formula  symmetry  functional  remark  hole effective mass mh* harmonically averaged over directions [m_0]
NaYSSe  R3m, rhombohedral  optB88-vdW  -  0.535
CsSbF₄  C2, monoclinic  LDA  doubtful: it relaxed to a cell whose proportions differ from the given one's by over 8%  4.828